We ran r²SCAN on diffusion of the pair of substitutional Al and a vacancy on Si sites along the Σ11 (113)[1-10] symmetric tilt grain boundary in fluorite CoSi2 (remark: not checked against measurements) and found that its segregation energy from the same defect in bulk CoSi2 (negative if bound) is -2.40 eV.